r²SCAN+D4 with independent particles and HSE06's gap, where absorption reaches 1 per μm run on BiTeCl in No. 156, gap: HSE06, wavelength: 589, thickness: 500 (remark: by direct transitions alone, 0.28 eV above the indirect gap) finished: photon energy at which absorption reaches 1 per μm = 2.17 eV
r²SCAN+rVV10 with independent particles and HSE06's gap, where absorption reaches 1 per μm run on PbF2 in No. 189, gap: HSE06, wavelength: 589, thickness: 500 finished: photon energy at which absorption reaches 1 per μm = 4.76 eV
r²SCAN+D4 with independent particles and HSE06's gap, where absorption reaches 1 per μm run on YLiP2Se6 in No. 146, gap: HSE06, wavelength: 589, thickness: 500 (remark: by direct transitions alone, 0.11 eV above the indirect gap) finished: photon energy at which absorption reaches 1 per μm = 2.75 eV
r²SCAN+rVV10 with independent particles and HSE06's gap, where absorption reaches 1 per μm run on Cu3PSeS3 in No. 31, gap: HSE06, wavelength: 589, thickness: 500 (remark: by direct transitions alone, 0.21 eV above the indirect gap) finished: photon energy at which absorption reaches 1 per μm = 2.10 eV
r²SCAN with independent particles and HSE06's gap, where absorption reaches 1 per μm run on SnLuNa3O5 in No. 12, gap: HSE06, wavelength: 589, thickness: 500 (remark: by direct transitions alone, 0.14 eV above the indirect gap) finished: photon energy at which absorption reaches 1 per μm = 4.61 eV
r²SCAN+rVV10 with independent particles and HSE06's gap, where absorption reaches 1 per μm run on Sn3PbO8 in No. 31, gap: HSE06, wavelength: 450, thickness: 500 (remark: 0.63 eV above the gap) finished: photon energy at which absorption reaches 1 per μm = 2.32 eV